Calculated properties

formula & space group & case & functional & γ$_{surf}$ [J/m2] \\
\hline
Cd5SSe4 & Immm & (100) surface, 7.9 Å film & r2SCAN & 0.56 \\